formula & system & method & remark & lg(A/s⁻¹) for the forward reaction of the adsorbed reactant, T = 250 °C & log k (base 10, k in s⁻¹) for the surface reaction from the adsorbed state at 250 °C \\
\hline
bare Ru(0001) & reaction [C4H9S]* + AlMe3 → Me* + [C4H9S]AlMe2* (AlMe3 = trimethylaluminium) at a full inhibitor layer of butanethiol (bound by BuSH → C4H9S* + ½ H2; 5.7 per nm²), less one molecule per cell,, 1.57 nm² cell, gas at 10 Pa & transition-state theory on r2SCAN+rVV10 & not checked against measurements; from a constrained structure, not a true saddle; the top may be a constrained point on the way into the layer; with estimated vibrations & 12.1 & 9.6 \\